Calculated properties

With B3LYP-D4/C-PCM, we obtain for the first transition state in the aqueous cleavage of the Ge-F bond of Ge(OH)3-F by acid hydrolysis with H3O⁺ (3 further explicit waters, etchant at 1 mol/L, associative path; at this point: Ge-O forms) a Ge–F distance to the leaving group of 1.758 Å, a modulus of the imaginary frequency ω_i of 63 cm⁻¹, a Ge-O distance (forming bond) of 2.765 Å and an angle between the incoming and leaving groups at the reaction center of 170 °.
With ωB97X-D3(BJ), we obtain for gaseous GeFBr2 (name: dibromofluorogermyl radical) a R_Ge–F of 1.736 Å, a germanium–bromine distance (centre to ligand) of 2.291 Å, a bond angle ∠(Br–Ge–Br) of 111 ° and an angle Br-Ge-F of 106 °.
With ωB97X-D3(BJ), we obtain for gaseous GeFI2⁺ (singlet, cation of: fluorodiiodogermyl radical) a R_Ge–F of 1.690 Å, a germanium–iodine distance (centre to ligand) of 2.370 Å, an angle F-Ge-I of 115 ° and a bond angle ∠(I–Ge–I) of 130 °.
Calculations on the second transition state in the aqueous cleavage of the Ge-F bond of Ge(OH)3-F by HCl (3 further explicit waters, etchant at 1 mol/L, its parts already together, associative path; at this point: Ge-F breaks and H transfer) with B3LYP-D4/C-PCM yield a Ge–F distance to the leaving group of 2.328 Å and a modulus of the imaginary frequency ω_i of 159 cm⁻¹.
Calculations on the second transition state in the aqueous cleavage of the Ge-F bond of Ge(OH)3-F by water (3 further explicit waters, in pure water, associative path; at this point: H transfer) with B3LYP-D4/C-PCM yield a Ge–F distance to the leaving group of 1.869 Å and a modulus of the imaginary frequency ω_i of 529 cm⁻¹.
With ωB97X-D3(BJ), we obtain for gaseous GeF(NH2)2⁻ (singlet, anion of: diamidofluorogermanium) a R_Ge–F of 1.885 Å, a germanium–nitrogen distance (centre to ligand) of 1.923 Å, an angle F-Ge-N of 96 ° and a bond angle ∠(N–Ge–N) of 94 °.
With ωB97X-D3(BJ), we obtain for gaseous GeF(OH)⁻ (doublet, anion of: fluoro(hydroxo)germanium) a R_Ge–F of 1.863 Å, a R_Ge–O of 1.871 Å and an angle F-Ge-O of 92 °.
Calculations on aqueous [GeF5-F]²⁻ (before any attack on the bond shown by the dash) with B3LYP-D4/C-PCM (remark: continuum solvation is poor at so high a charge) yield a Ge–F distance to the leaving group of 1.834 Å.